- GeBi2S2Te2, nanosheet, +3.2% in-plane uniaxial strain perpendicular to the shortest lattice vector, other dimensions fixed: DFT (PBEsol) energy relative to the unstrained cell 5.282 meV/atom, uniaxial stress, positive in tension 2.455 N/m
- CoVSi (F-43m): PET-OMat-S+D3(BJ) (machine-learned potential) bulk modulus 192 GPa